Computed values

the gas-phase dissociative ionization e⁻ + Ti(NMe2)2(OH) → Ti(NMe2)(OH)⁺ + NMe2 + 2 e⁻ was studied in PBE0-D3(BJ)//ωB97X-D3(BJ) (remark: not checked against measurements), where its thermodynamic threshold (T = 0 K) equals 9.58 eV.
the gas-phase dissociative ionization e⁻ + LuF → Lu⁺ + F + 2 e⁻ was studied in B2GP-PLYP-D3(BJ)//ωB97X-D3(BJ) (remark: not checked against measurements), where its thermodynamic threshold (T = 0 K) equals 12.57 eV.
Within PBE0-D3(BJ)//ωB97X-D3(BJ), the reaction PH2(NH2)(g) + e⁻ → PH(NH2)⁺(g) + H(g) + 2e⁻ (remark: not checked against measurements) is found to have a thermodynamic threshold (T = 0 K) of 10.55 eV.
the gas-phase dissociative ionization e⁻ + Al(CH2Ph)Cl2 → AlCl2 + CH2Ph⁺ + 2 e⁻ was studied in B2GP-PLYP-D3(BJ)//ωB97X-D3(BJ) (remark: not checked against measurements), where its thermodynamic threshold (T = 0 K) equals 10.13 eV.
Within B2GP-PLYP-D3(BJ)//ωB97X-D3(BJ), the gas-phase dissociative electron attachment e⁻ + EtOH → CH2CH2OH + H⁻ (parent molecule: ethanol) (remark: not checked against measurements) is found to have a thermodynamic threshold (T = 0 K) of 3.73 eV.
the gas-phase ion-pair formation e⁻ + ScCl2(OMe) → ScCl2⁻ + OCH3⁺ (rearranged) + e⁻ was studied in ωB97M-V//ωB97X-D3(BJ) (remark: not checked against measurements), where its thermodynamic threshold (T = 0 K) equals 10.58 eV.
the gas-phase dissociative ionization e⁻ + C2F5COF → C2F5 + FCO⁺ + 2 e⁻ (parent molecule: pentafluoropropionyl fluoride) was studied in PBE0-D3(BJ)//ωB97X-D3(BJ), where its thermodynamic threshold (T = 0 K) equals 12.98 eV.
MgH⁻ formation by dissociative electron capture in gaseous MgH(vinyl) with loss of a C2H3 radical was studied in r2SCAN-D4//ωB97X-D3(BJ) (remark: not checked against measurements), where its thermodynamic threshold (T = 0 K) equals 2.05 eV.